Computed values

When In4As3Sb (space group R3m) (-1.5% biaxial strain in the (0001) plane) is calculated with PBEsol0, the calculated min. direct gap is 0.228 eV.
We ran DFT (r2SCAN) on TaNb2Pd3 (space group P4/mmm) and found that its bulk resistivity at room temperature is 16.4 uOhm cm.
We ran r2SCANh on PbSn4SeTe4 (space group I4mm) (+3% biaxial strain in the (100) plane) and found that its V/N is 33.6 Å^3/atom.
When Na3Ag2AuF6 (space group C2/m) is calculated with rev-vdW-DF2, the calculated min. direct gap is 1.968 eV.
When IrPSe (space group P2_13) is calculated with vdW-DF2, the hole eff. mass (directional harmonic avg.) is 0.666 mₑ, the shear modulus (VRH average) is 91.80 GPa, the Young's modulus (Voigt–Reuss–Hill average) is 223.4 GPa, the C11 is 290.8 GPa and the C12 is 51.76 GPa.
We ran PET-OMAD-S (machine-learned potential) on W4Si7Ge (space group Imm2) and found that its bulk modulus B0 is 211 GPa.
When PtPbAsO6 (space group P312) is calculated with optB88-vdW, the formation energy from the elements is -1.15 eV per atom.
We ran DFT-LDA on Ba2TiGeO6 (space group Fm-3m) and found that its V/N is 12.0 Å^3/atom.